Calculated properties

When orthorhombic La7Pt2Ge2 (space group Imm2, #44) is calculated with r²SCAN, the La 5d partial density of states at the Fermi level per eV per La atom is 0.91, the La 4f partial density of states at the Fermi level per eV per La atom is 0.085, the Pt 5d partial density of states at the Fermi level per eV per Pt atom is 0.15, the Ge 4s partial density of states at the Fermi level per eV per Ge atom is 0.013 and the Ge 4p partial density of states at the Fermi level per eV per Ge atom is 0.19.

We ran r²SCAN on ZrSn2O6 (space group P-31m) and found that its mn* parallel to the (001) plane is 0.41 m₀ and its electron effective mass along the c axis is 0.43 m₀.

We ran r²SCAN on Al17O21N3 (space group P1) and found that its me* (DOS) is 0.39 m₀, its effective DOS Nc (T = 300 K) is 6.2e+18 cm⁻³, its energy offset of the second conduction band from the first is 1.60 eV, its hole effective mass is 9.5 m₀, its valence band DOS mass is 11 m₀ and its effective density of states in the valence band at 300 K is 9.4e+20 cm⁻³.

We ran r²SCAN on Sr6Y2Ga4O15 (space group C2) and found that its electric field gradient Vzz at Y is -5.49 ×10²¹ V/m² and its ηQ(Y) is 0.24.

We ran HSE on orthorhombic Rb2TiVS4 (space group Fddd, #70) and found that its theoretical lowest direct bandgap is 1.82 eV.

We ran r²SCAN on orthorhombic LaZn3Al (space group Cmme, #67) and found that its N(EF) is 0.47 per eV per atom.

We ran r²SCAN on orthorhombic Zr6CCl14 (space group Cmce, #64) and found that its elastic tensor component C11 is 55.0 GPa, its elastic tensor component C12 is 8.1 GPa, its elastic tensor component C13 is 17.9 GPa, its elastic tensor component C22 is 36.5 GPa, its elastic tensor component C23 is 17.5 GPa and its elastic tensor component C33 is 43.0 GPa.

We ran r²SCAN on orthorhombic ScCu2Ga3 (space group Immm, #71) and found that its maximum ρλ over the transport axes is 23.6 ×10⁻¹⁶ Ω m².

When tetragonal Sc2ZnSn2 (space group P4/mbm, #127) is calculated with r²SCAN, the maximum ρλ over the transport axes is 34.5 ×10⁻¹⁶ Ω m².

We ran r2SCAN+rVV10 on tetragonal MnFeSe2 (space group P-4m2, #115) and found that its cell volume per atom is 22.0 Å3/atom.

We ran r²SCAN on monoclinic CuSbBO5 (space group C2/c, #15) and found that its theoretical E_gap is 1.28 eV.

When monoclinic Ag2CuMnO4 (space group P2/m, #10) is calculated with HSE, the theoretical E_gap is 1.71 eV.

We ran r²SCAN on monoclinic TiP4O12 (space group C2/c, #15) and found that its elastic tensor component C44 is 47.2 GPa, its elastic tensor component C55 is 47.6 GPa, its elastic tensor component C66 is 34.4 GPa, its elastic tensor component C15 is 45.7 GPa, its elastic tensor component C25 is -5.4 GPa and its elastic tensor component C35 is -0.2 GPa.

When Cs4RbKAs2 (space group P-6m2) is calculated with r2SCAN+rVV10, the electron band mass is 0.21 m₀.

When monoclinic CaLaY2Se4 (space group P2/m, #10) is calculated with r2SCAN+rVV10, the maximum ρλ over the transport axes is 19.2 ×10⁻¹⁶ Ω m².

We ran r²SCAN on TiIrO4 (space group Cmmm) and found that its elastic tensor component C11 is 573 GPa, its elastic tensor component C12 is 40.6 GPa, its elastic tensor component C13 is 159 GPa, its elastic tensor component C22 is 476 GPa, its elastic tensor component C23 is 209 GPa and its elastic tensor component C33 is 537 GPa.